Calculated properties

* β-sodium disulfide: PBE+D3(BJ) electron effective mass m* 0.49 m0
* ordered W₀.₅Mo₀.₅Se₁.₇₅Te₀.₂₅ (Cm, monoclinic), (100)-plane biaxial strain: -0.75%: r2SCAN+rVV10 V/N 21 A^3/atom
* BiPb₁₁ (Pmm2, orthorhombic): SCAN (remark: doubtful) density of states within about 0.4 eV of the Fermi energy 0.451 states/eV per atom
* ordered Ta₀.₇₅Nb₀.₂₅N (C2, monoclinic): mBJ orientationally averaged effective hole mass (harmonic average) 0.220 m0
* CoIn₂Li₄Zn (R3m, rhombohedral), (101̄0) biaxial strain, ε_∥ = +1.6%, ε_⊥ = 0: WC density of states within about 0.2 eV of the Fermi energy 0.475 states/eV per atom, total energy per atom referenced to zero strain 3.745 meV atom⁻¹, mean biaxial stress (tension positive) 2.199 GPa
* Bi₂CaMg₂ (P3̄m1, trigonal), (0001) biaxial strain, ε_∥ = +1%, ε_⊥ = 0: PBEsol calculated minimum direct band gap 0.378 eV
* SrBF4I (F-43m): PBE V/N 18 A^3/atom
* BiSbSeTe2, sheet: PET-OMAD-S (machine-learned potential) lowest ω_opt(Γ) (< 0 if imaginary) 38.27 cm^-1
* gallium antimonide: r2SCAN electron effective mass m* 0.03 m0 [expt.: electron mass 0.041 m_e (cubic)]
* cristobalite-type boron phosphate (I4̄, tetragonal), +1% [100] uniaxial strain: r2SCAN (remark: doubtful) orientationally averaged effective hole mass (harmonic average) 3.658 m0
* CGe₇ (P4̄3m, cubic): PBE (remark: without LO-TO splitting) highest Γ-point phonon frequency 478 cm^-1
* Nb2OC (Imm2): SevenNet-0 (machine-learned potential) (remark: without LO-TO splitting) highest Γ-point phonon frequency 596 cm^-1
* Si₃TiW₂ (Cm, monoclinic): PBEsol density of states within about 0.2 eV of the Fermi energy 0.381 states/eV per atom
* cubic perovskite O₃SrV, spins antiparallel between neighbouring (111) planes: PBE (remark: doubtful) largest local magnetic moment (spin contribution) 0.000 Bohr magnetons
* ordered CoGe₀.₂₅Si₀.₇₅ (R3, rhombohedral), pressure: 8 GPa: LDA (remark: without LO-TO splitting) highest Γ-point phonon frequency 456 cm^-1
* Cr₂MoN₄Ti (P2/m, monoclinic), in the HfTiCr₂N₄ lattice: WC net magnetization 0.5 μ_B/atom